Crystal	Case	Theory	Remark	Result
Ru(hfac)(CO)* → Ru(CO)* + hfac* on the Ru(0001) surface	hfac: hexafluoroacetylacetonate	optB88-vdW//rev-vdW-DF2	the same calculation in rev-vdW-DF2 missed its lab check; the saddle has no imaginary mode on a rigid slab	energy barrier for the surface reaction from the adsorbed initial state 0.67 eV
gas-phase reaction H2O → OH + H	-	CCSD(T)//PBE0-D3(BJ)	not checked against measurements	ΔrH(298 K) 493.8 kJ/mol